hexagonal Ir3Ti2Zr3 in P63/mcm, no. 193
functional: r2SCAN-L
remark: doubtful: it includes the strain energy of another functional's geometry
formation energy from the elements: -0.83 eV per atom

orthorhombic Hg2CdTe3 in Pmm2, no. 25
functional: SCAN
remark: doubtful: it includes the strain energy of another functional's geometry
formation energy from the elements: -0.26 eV per atom

zincblende beryllia
functional: LDA
formation energy from the elements: -3.08 eV per atom
experiment: BeO (P63mc): formation enthalpy = -608.6 kJ/mol (298 K)

rhombohedral KBS2 (potassium metathioborate) in R-3c, no. 167
functional: BEEF-vdW
remark: doubtful: it includes the strain energy of another functional's geometry
formation energy from the elements: -0.97 eV per atom

tetragonal Li3PS4 (lithium orthothiophosphate) in I-42m, no. 121
functional: PBEsol
formation energy from the elements: -0.95 eV per atom

trigonal Mg6Ba6As5PH6 in P31m, no. 157
functional: HSE06
formation energy from the elements: -0.94 eV per atom

tetragonal Mn3NbTiHf in I4/mmm, no. 139
functional: r²SCAN
remark: doubtful
formation energy from the elements: -0.04 eV per atom

tetragonal TlHg2AgS4 in I-42m, no. 121
functional: r2SCAN+SOC
formation energy from the elements: -0.24 eV per atom

Ta12RhAuSb2 in Pmm2
functional: HSE06
formation energy from the elements: -0.21 eV per atom

RbCa2Cl5 in Immm
functional: PBEsol
formation energy from the elements: -2.36 eV per atom

tetragonal ZrYGe in I4/mmm, no. 139
functional: vdW-DF3-opt1
remark: doubtful: it includes the strain energy of another functional's geometry
formation energy from the elements: -0.77 eV per atom

MgTiIrPt in I-4m2
functional: PBEsol
formation energy from the elements: -0.79 eV per atom

SrCaZn2Sn2 in P3m1
functional: PET-OMAD-S (machine-learned potential)
formation energy from the elements: -0.54 eV per atom

Nb3Br8 in P-3m1, sheet, 1 layer
functional: HSE06+D3(BJ)
remark: doubtful: it includes the strain energy of another functional's geometry
formation energy from the elements: -1.12 eV per atom

monoclinic MoW2TaSe8 in Cm, no. 8
functional: optB88-vdW
remark: doubtful: it includes the strain energy of another functional's geometry
formation energy from the elements: -0.57 eV per atom

tetragonal VWO4 in P-421m, no. 113
functional: HSE06
remark: doubtful: it includes the strain energy of another functional's geometry
formation energy from the elements: -2.17 eV per atom